First-principles data

At the HSE06-D3(BJ)//r²SCAN+rVV10 level, the etch step SOCl2(g) → Cl (on 1 Mg) + SOCl (on 2 Mg and 1 O), with the surface's Mg-O parted (SOCl2 breaking its S-Cl bond) on pristine MgO(100) (1.41 nm² slab model) (remark: not checked against measurements) shows an energy of adsorption before reaction (negative = favourable) of -0.91 eV and an energy change on forming the product from the separated reactants of -1.74 eV. According to HSE06, the H–H complex (H_i–H_i) in zircon-type ZrSiO4 (charge -1, spin 1/2, about C1 symmetry, nucleus: Si with 4 O at 1.61 to 1.64 Å, 3.69 Å from the atom with the most spin) (remark: this charge is never the stable one; the isotropic part lacks core polarization) has a Fermi-contact hyperfine coupling a for silicon-29 of -2.32 MHz and a b(²⁹Si) (A∥ = a + 2b) of -0.62 MHz. According to PBEsol, perovskite PbTiO3 ((111) film at +2% biaxial strain, space group Cm, pseudocubic axes a ≤ b ≤ c) (remark: not checked against measurements) has a mean polar displacement Δ_Ti along a of 0.092 Å, an average Ti polar off-centering along b of 0.092 Å and a c component of the average Ti polar displacement of 0.269 Å. According to ωB97M-V//ωB97X-D3(BJ), the gas-phase oxidative addition RhH(CO)3 + PH3 → RhH2(PH2)(CO)3 (remark: this method missed its lab check on transition metals' reaction enthalpies) has a H(products) − H(reactants) at 298 K of -18.9 kJ/mol, a Gibbs free energy of reaction at 100 °C and 1 bar of 36.4 kJ/mol, a Gibbs free energy of reaction at 200 °C and 1 bar of 51.5 kJ/mol, a Gibbs free energy of reaction at 300 °C and 1 bar of 66.4 kJ/mol and a Gibbs free energy of reaction at 400 °C and 1 bar of 81.2 kJ/mol. According to TASK, interstitial O near the interface of amorphous HfO2 on amorphous SiO2 (5.3 Å into the amorphous HfO2 from interface 1, bonded to 2 O at charge +2, bonded to 3 Hf at charge -2) (remark: one site in one model; a metastable level in HSE06; the defect moves or rebonds away from this site; not converged with the cell's size; the same calculation in HSE06 missed its lab check) has a (0/-1) charge transition level above the a-HfO2 VBM of 1.52 eV. According to r²SCAN ΔSCF on HSE06 geometries, a C atom (bonded to 4 Si at 1.86 to 2.00 Å; 2.8 Å from the defect's centre; 1.3 Å into the 4H-SiC from the interface at the Si face (0001) of 4H-SiC) at interstitial H (charge -1; 1.5 Å into the amorphous SiO2 from the interface at the Si face (0001) of 4H-SiC) in a stack of SiO2 (nitrided) on SiC (4H polytype, polar planes) (remark: atoms' shifts narrowly missed their lab check; one small model of the interface; includes a wider rearrangement of the stack; atoms move off their sites) has a C 1s core-level shift (CLS) referenced to the same atom in the defect-free cell of 0.49 eV. According to RPBE//rev-vdW-DF2, the reaction Ru(acac)2(CO)2* + O* → Ru(CH3C(O)CHC(CH2)O)(acac)(CO)2* + OH* on Ru(10-15) (acac: acetylacetonate) (remark: this method puts whole depositions too far uphill) has a ΔE of reaction with adsorbates at infinite separation of -0.48 eV. According to r²SCAN molecular dynamics, the recoil ejection of HfCl3 from the surface of initially bare amorphous HfO2, then modified (O replaced by 2 Cl: 7.5 per nm²) (kick along the outward normal to the group HfCl3 as a whole, which has 3 Hf-Cl bonds to the surface and whose Hf lies 1.39 Å below the highest atom, 1.19 nm² cell at 0 K, one trajectory after a recoil of 4.456 eV) (remark: a learned potential made the glass) has an increase in potential energy at t = 32.04 fs of 0.34 eV, an increase in potential energy at t = 62.04 fs of 0.66 eV, an increase in potential energy at t = 95.04 fs of 0.99 eV, an increase in potential energy at t = 134.04 fs of 1.25 eV, an increase in potential energy at t = 173.04 fs of 1.42 eV and an increase in potential energy at t = 218.04 fs of 1.51 eV.